Simulation summary

When the reaction Sn-O + H2O → Sn-OH + H-O of one molecule with one Sn-O bond in amorphous SnO2 network (at the bond with the lowest transition state found) is calculated with PBE0-D3(BJ) on r2SCAN+rVV10 geometries (remark: barely checked against measurements; a learned potential made the glass; probably about 0.2 eV too low, to judge by coupled cluster on molecules; the search is unsure in glasses with a metal; the molecule may have easier ways to react; the attacked bond doesn't fully break), the activation energy E_a from the lowest-energy pre-reaction state at the bond is 0.05 eV. When the reaction SbH3(g) → SbH2* + H* (dissociative adsorption; SbH2 goes to the Sn atom and H to the Ge atom) at the two atoms of one dimer (bare Ge and bare Sn) on otherwise H-passivated Ge(001)-2×1 surface (2.56 nm² cell) is calculated with r2SCAN+rVV10 (remark: this method missed its lab check on barriers; one fragment hasn't reached its own site), the forward reaction barrier from the adsorbed state is 0.47 eV and the apparent barrier referenced to separated reactants is -0.33 eV. We ran r2SCAN+rVV10 on the reaction WF6 → WF5* + F* (dissociative adsorption) on unpassivated RuO2(110) surface (1.18 nm² cell) (remark: this method missed its lab check on barriers; r2SCAN+rVV10's magnetism here may be an artefact) and found that its forward reaction barrier from the adsorbed state is 0.06 eV, its apparent barrier referenced to separated reactants is -1.44 eV, its reverse barrier is 0.45 eV and its E_a,overall (largest energy increase from any state to a later one) is 0.06 eV. When the etch step (*N)2(*NH)Si(OH) + H2O(g) + H2O(g) → (*N)2Si(OH)2···*NH2 + H2O(g) (H2O adding across the Si-N back bond (to *NH), with a second H2O as the proton's relay) on β-Si3N4(0001) with 6.0 × 10¹⁴ OH/cm² and 6.0 × 10¹⁴ NH/cm² (1.50 nm² cell) is calculated with HSE06-D3(BJ)//r2SCAN+rVV10 with a CCSD(T) cluster correction (remark: r2SCAN+rVV10 missed its lab check on barriers; a higher saddle may lie on the way; the surface is metastable, as it has a lower form), the ΔE‡ relative to the adsorbed reactants is 3.12 eV, the ΔE‡ measured from the separated reactants is 2.00 eV and the E_a,rev (from adsorbed products) is 1.39 eV. When the reaction Sn-O-H* + SiCl4 → Sn-O-SiCl3* + HCl (next cycle's ligand exchange; following O-H* + SnCl4 → O-SnCl3* + HCl and then O-SnCl3* + H2O → O-SnCl2(OH)* + HCl and then O-SnCl2(OH)* + H2O → O-SnCl(OH)2* + HCl and then O-SnCl(OH)2* + H2O → O-Sn(OH)3* + HCl; the grafted Sn is bonded to one O and one OH of the surface) on α-cristobalite SiO2(101) with a single-silanol surface concentration of 4.9 × 10¹⁴ cm⁻² (1.63 nm² cell) is calculated with RPBE//r2SCAN+rVV10 (remark: r2SCAN+rVV10 missed its lab check on barriers; a higher saddle may lie on the way; the starting surface has a lower form), the barrier height ΔE‡ referenced to the adsorbed reactant state is 0.66 eV, the E(TS) − E(separated reactants) is 0.94 eV, the activation barrier for the reverse reaction, starting from the adsorbed products is 1.02 eV and the overall ΔE‡ including the desorption step (greatest rise from any state to any that follows it) is 0.94 eV. We ran r2SCAN+rVV10 on the ligand transfer F* + PCl3 → Cl* + PFCl2, which hands Cl to a top Ga atom (originally bonded to 3 F and 2 O) on fluorinated β-Ga2O3(010), θ(F) = 11.6 nm⁻² (1.37 nm² cell) (remark: this method missed its lab check on barriers; the surface is metastable, as it has a lower form) and found that its intrinsic barrier from the adsorbed state is 0.57 eV, its energy of the TS referenced to the separated reactants is -0.29 eV and its reverse activation barrier relative to the adsorbed products is 0.87 eV. When the etch step *Ge + *OH + HBr(g) → *Ge-Br + H2O(g) (HBr turning OH into H2O; once the site has reacted with 1 HBr) on bare GeO2 rutile (110) (1.07 nm² cell) is calculated with HSE06-D3(BJ)//r2SCAN+rVV10 (remark: not checked against measurements; sensitive to the slab's thickness), the ΔE‡ relative to the adsorbed reactants is 0.08 eV, the ΔE‡ measured from the separated reactants is -0.54 eV and the E_a,rev (from adsorbed products) is 0.26 eV. We ran r2SCAN+rVV10 on the reaction GeH4(g) + H* → GeH3* + H2(g) (exchange with a surface group; the molecule's Ge atom gives one of its own H atoms to the leaving group, and takes the surface's) at a surface N atom on hydrogen-covered AlN(000-1) (H on three top atoms in four, 1.00 nm² cell) (remark: not checked against measurements; a lower path may exist) and found that its ΔE‡ from an intermediate is 3.01 eV, its E(TS) − E(separated reactants) is 2.41 eV and its activation barrier for the reverse reaction, starting from the adsorbed products is 2.50 eV. We ran r2SCAN+rVV10 on the etch step NF3(g) → F (on 1 Ni) + NF2 (on 1 Ni) (NF3 breaking its N-F bond) on clean NiO(100) slab (1.38 nm² cell) (remark: not checked against measurements; a spin crossing wasn't calculated; no Hubbard U) and found that its intrinsic barrier from the adsorbed state is 0.31 eV, its energy of the TS referenced to the separated reactants is -0.23 eV, its reverse barrier is 1.05 eV and its E_a,overall (largest rise from any state to a later one) is 0.31 eV. When the reaction Ti(NMe2)4 → Ti(NMe2)3* + NMe2* (dissociative adsorption) on uncovered Ti(0001) surface (1.19 nm² cell) is calculated with rev-vdW-DF2//r2SCAN+rVV10 (remark: r2SCAN+rVV10 missed its lab check on barriers; a higher saddle may lie on the way; its electronic state is in doubt; r2SCAN+rVV10's magnetism here may be an artefact; the saddle covers only a later part of the step), the forward barrier from the beginning of the reaction path is 0.01 eV, the apparent barrier referenced to separated reactants is -2.75 eV and the E_a,overall (largest energy increase from any state to a later one) is 0.02 eV. When the etch step (*Ge)GeBr3 + HF(g) + H2O(g) → *GeH + GeBr3F(g) + H2O(g) (HF breaking the last Ge-Ge back bond, with H2O as the proton's relay) on (111) surface of germanium with every outermost atom terminated by a single hydrogen atom (1.25 nm² cell) is calculated with rev-vdW-DF2//r2SCAN+rVV10 (remark: r2SCAN+rVV10 missed its lab check on barriers; a lower path may exist), the ΔE‡ relative to the adsorbed reactants is 2.45 eV, the ΔE‡ measured from the separated reactants is 1.62 eV and the E_a,rev (from adsorbed products) is 1.47 eV. When the reaction Ge2H6(g) → Ge2H5* + H* (dissociative adsorption) at the two atoms of the upper terrace's last dimer (bare Si and bare Si) on otherwise hydrogen-covered silicon (001)-(2×1) surface with SB steps in the rebonded configuration (4.73 nm² cell) is calculated with HSE06-D3(BJ)//r2SCAN+rVV10 with a ωB97M-V cluster correction (remark: r2SCAN+rVV10 missed its lab check on barriers), the forward reaction barrier from the adsorbed state is 0.25 eV, the apparent barrier referenced to separated reactants is -0.24 eV, the reverse barrier is 2.50 eV and the E_a,overall (largest energy increase from any state to a later one) is 0.25 eV.